| Compound | Symmetry | Theory | Volume [Å³ per atom] |
|---|---|---|---|
| aluminum sulfide (Al$_{11}$S$_{16}$) | P$\bar{4}$m2, No. 115 | DFT-r2SCAN | 18 |
| Ag2ZnSiS4 | Pc | DFT-HSE06 | 21 |
| Cd$_4$TeSe$_3$ | P$\bar{4}$3m, No. 215 | r²SCAN+rVV10 | 30 |
| scandium aluminum nitride (ScAl$_7$N$_8$) | Cm, No. 8 | DFT-HSE06 | 11 |
| Pr2C2H | C2/c | DFT-r2SCAN | 18 |
| gallium hafnium nitride (Ga$_2$Hf$_5$N$_3$) | R$\bar{3}$m, No. 166 | DFT-r2SCAN | 15 |
| ZnSiAsP | Cc | DFT-r2SCAN | 20 |
| calcium tin selenide (Ca$_3$SnSe$_4$) | R$\bar{3}$m, No. 166 | DFT-r2SCAN | 27 |